First-principles data

With PET-OMAD-S (machine-learned potential), we obtain for MgZr2N3I (P4/mmm) a shear modulus (Hill average) of 59.36 GPa, a Young's modulus (Hill average) of 150.8 GPa, an elastic constant C11 of 299.3 GPa, an elastic constant C12 of 122.4 GPa, an elastic constant C13 of 26.12 GPa and an elastic constant C33 of 143.7 GPa.

Calculations on rutile-type ruthenium dioxide ((001) in-plane biaxial strain of +2.4%, no out-of-plane cell relaxation) with DFT (PBEsol) yield a mean distance to the nearest neighbour of 1.976 Å, a shortest distance from O to its first shell of neighbours of 1.976 Å and a longest distance from O to its first shell of neighbours of 1.995 Å.

With r2SCAN meta-GGA, we obtain for L12 LaSn3 (Pm-3m) a lowest optical phonon at the zone centre (negative if imaginary) of 40.15 cm⁻¹.

With PBE+D3(BJ), we obtain for rhombohedral MoSeTe (No. 160) a computed smallest direct gap of 1.375 eV.